Formula; Space group; Case; measured; Functional; Remark; Static dielectric constant
Al2 Ga3 N6 Sc1; P-4m2; -; -; GGA-PBEsol; -; 10
CsHS; P21/m; -; -; r²SCAN+D4; -; 6
AlN; Fm-3m; -2.4% biaxial strain in the (001) plane; unstrained AlN (phase not stated): static permittivity 8.5 (ceramic, liquid-phase sintered); GGA-PBEsol; -; 18
LuCdPO; R-3m; -; -; r²SCAN; doubtful; 19
Ca2 Mg1 O3; Immm; at 4.5 GPa; -; GGA-PBEsol; doubtful: two programs disagree under PBEsol; 22
H4 La4 S2 Se1 Te1; C2/m; -; -; r²SCAN+D3(BJ)-ATM; -; 15
Ca1 Cl2 N2 Sr3; R-3m; -; -; GGA-PBEsol; -; 22
pyrochlore Lu2Ge2O7; Fd-3m; -; -; GGA-PBEsol; -; 19
Cs1 K1 S1; R-3m; on the lattice of CsKSe; -; GGA-PBEsol; -; 8
S1 Sr3 Te2; I4/mmm; -; -; GGA-PBEsol; -; 16
Li2CdI4; P-42m; +2.4% biaxial strain in the (001) plane, other dimensions held; -; r²SCAN+D3(BJ)-ATM; -; 6
Ac1 Na1 Se1 Te1; R3m; -; -; r²SCAN; -; 13
ZnBeSe2; I-42d; +3% shear strain between [110] and [001]; -; GGA-PBEsol; -; 9
KTaN2; I-42d; -; -; r²SCAN; -; 11
SrCa4O5; C2/m; -; -; GGA-PBEsol; -; 17
MgAl2Se4; I-42m; -; -; GGA-PBEsol; -; 8
B3 magnesium sulfide; -; -; MgS (rock salt, Fm-3m): static permittivity 11; GGA-PBEsol; -; 7
Br5 Fr2 Na3; C2/m; -; -; r²SCAN; -; 6
Rb₂HfCl₆ (rubidium hafnium chloride); P-3m1; -; -; r²SCAN; -; 8
Ca1 Cs1 H4 Rb1; I4mm; -; -; GGA-PBEsol; -; 9
Ba2Ag5YSe5S; Cm; -; -; r²SCAN; -; 15
ordered Ba₀.₅Ca₀.₅O; P6₃/mmc; -; -; N12; -; 21
Ge1 Li4 N6 Sn1 Sr3; Cm; -; -; r²SCAN; -; 22
Hg1 Na2 S4 Sn1; I-4; -; -; GGA-PBEsol; -; 10
ordered Mg₀.₇₅Cd₀.₂₅O; Pmmm; -0.75% uniaxial strain along [100]; -; r²SCAN; -; 16
Ag1 F4 Sc1; P4/mmm; -; -; GGA-PBEsol; -; 15
H6 K2 Sn1; P-3m1; -; -; DFT-LDA; doubtful; 9
vacancy-ordered double perovskite cesium hexachlorotitanate; -; -; -; r²SCAN; -; 6
half-Heusler LiCaP; F-43m; -; -; GGA-PBEsol; -; 10
Al3 As1 Ga1 P3; Pmm2; -; -; GGA-PBEsol; -; 11
Mg4SnSiO8; I-4; -; -; r²SCAN; -; 9
ordered Al₀.₅In₀.₅N; P-4m2; +1% uniaxial strain along [100]; -; r²SCAN+D3(BJ); -; 10